{"compound": "an isolated pair of neutral Cu and Sn atoms", "system": "lowest electronic state found, spin-unrestricted", "method": "scalar-relativistic Hartree-Fock", "remark": "unlike r2SCAN's", "number of unpaired electrons (n_α − n_β) at r = 1 Å": 3, "number of unpaired electrons (n_α − n_β) at r = 1.6 Å": 3, "number of unpaired electrons (n_α − n_β) at r = 1.8 Å": 3, "number of unpaired electrons (n_α − n_β) at r = 2 Å": 3, "number of unpaired electrons (n_α − n_β) at r = 2.2 Å": 3}
{"compound": "an isolated pair of neutral I and Ta atoms", "system": "lowest electronic state found, spin-unrestricted", "method": "scalar-relativistic MP2", "remark": "less sure, as one determinant describes the pair poorly; unlike r2SCAN's", "number of unpaired electrons (n_α − n_β) at r = 2 Å": 2}